| compound | case | theory | remark | result |
|---|---|---|---|---|
| CuAu-type InGaAs2 | interstitial H, In and Ga in alternate (001) planes (the real alloy is mostly random), charge +1, atom: Ga with 3 As at 2.41 to 2.43 Å, 2.0 Å from the defect | HSE06 ΔSCF on r2SCAN geometries | such values missed their lab check, which had only other elements; one k-point can split like atoms by about 0.3 eV | Ga 2p BE shift vs. pristine crystal 0.75 eV |
| amorphous oxide of In and Ga in the atomic ratio 1:1 | Ga atom (neighbours O at 1.82, 1.89 and 1.93 Å; H at 1.56 Å; nearest metal Ga at 2.88 Å; 1.56 Å from the defect) at an O vacancy holding one H (charge +1; as H on metal; the missing O was bonded to 2 In and 2 Ga; nearest metals In at 2.2 Å, Ga at 2.4 Å, Ga at 2.4 Å, In at 2.8 Å and Ga at 3.4 Å) | LAK ΔSCF on r2SCAN geometries | not checked against measurements; a learned potential made the glass; without the cell's charged background, about 0.2 eV higher per unit of positive charge | ΔBE(Ga 2p) relative to the Ga mean in the defect-free film -0.16 eV |
| amorphous InGaZnO4 of low density (4.75 g/cm³) | Ga atom (neighbours O at 1.82, 1.83, 1.83 and 1.84 Å; nearest metal Zn at 2.73 Å), defect-free, quenched sample 3 | LAK ΔSCF on r2SCAN geometries | not checked against measurements; a learned potential made the glass | ΔBE(Ga 2p) relative to the Ga mean in the defect-free film -0.35 eV |
| In-Ga-Zn oxide (amorphous, 1:1:2 metal atomic ratio) | Ga atom (neighbours O at 1.83, 1.88 and 1.89 Å; H at 1.55 Å; nearest metal In at 2.89 Å; 1.55 Å from the defect) at an O vacancy holding one H (charge -1; as H on metal; the missing O was bonded to 2 Ga and 1 Zn; nearest metals Ga at 1.6 Å, Zn at 2.0 Å, In at 3.0 Å, Zn at 3.2 Å and Zn at 3.4 Å) | LAK ΔSCF on r2SCAN geometries | not checked against measurements; a learned potential made the glass; it may ionize in a larger cell; metals trap two of the electrons, and in HSE06 such forms are almost never as stable as charge +1; includes a lasting rearrangement of the glass; without the cell's charged background, about 0.2 eV higher per unit of positive charge | ΔBE(Ga 2p) relative to the Ga mean in the defect-free film -0.29 eV |
| In-Ga-Zn oxide (amorphous, 2:1:1 metal atomic ratio) | Ga atom (neighbours O at 1.81, 1.82 and 1.91 Å; H at 1.57 Å; nearest metal Ga at 2.85 Å; 1.57 Å from the defect) at an O vacancy holding two H (charge 0; as two H on metals; the missing O was bonded to 1 In, 1 Ga and 2 Zn; nearest metals In at 1.9 Å, Ga at 2.0 Å, Zn at 2.1 Å, Zn at 2.2 Å and Zn at 3.6 Å) | LAK ΔSCF on r2SCAN geometries | not checked against measurements; a learned potential made the glass | ΔBE(Ga 2p) relative to the Ga mean in the defect-free film -0.02 eV |
| a-HfO2/a-InGaZnO4 stack | Ga atom (bonded to 4 O at 1.82 to 1.90 Å; 2.9 Å from the defect's centre; 6.9 Å into the amorphous InGaZnO4 from the interface) at an O vacancy (charge +2; 5.2 Å into the amorphous InGaZnO4 from the interface) in a stack | HSE06 ΔSCF | atoms' shifts narrowly missed their lab check; one small model of the interface; includes a wider rearrangement of the stack; atoms move off their sites | change in the same atom's Ga 2p binding energy on introducing the defect -0.14 eV |
| amorphous In-Ga oxide (In:Ga = 1:5) | Ga atom (with a share of the trapped electrons; neighbours O at 1.84, 1.87 and 1.93 Å; nearest metal Ga at 2.43 Å; 4.58 Å from the defect) at an O vacancy holding one H (charge -1; as H on metal; the missing O was bonded to 3 Ga; nearest metals Ga at 1.9 Å, Ga at 2.0 Å, Ga at 2.6 Å, Ga at 3.2 Å and Ga at 3.4 Å) | r2SCAN ΔSCF | not checked against measurements; a learned potential made the glass; metals trap two of the electrons, and in HSE06 such forms are almost never as stable as charge +1; without the cell's charged background, about 0.2 eV higher per unit of positive charge | ΔBE(Ga 2p) relative to the Ga mean in the defect-free film -0.30 eV |
| amorphous In-Ga-Zn oxide (In:Ga:Zn = 1:3:6) | Ga atom (with a share of the trapped electrons; neighbours O at 1.86, 1.89 and 1.91 Å; nearest metal Ga at 2.50 Å; 1.34 Å from the defect) at an O vacancy (charge 0; the missing O was bonded to 2 Ga and 1 Zn; nearest metals Ga at 1.3 Å, Ga at 1.7 Å, Zn at 2.3 Å, Ga at 3.1 Å and Zn at 3.1 Å) | LAK ΔSCF on r2SCAN geometries | not checked against measurements; a learned potential made the glass | ΔBE(Ga 2p) relative to the Ga mean in the defect-free film -0.32 eV |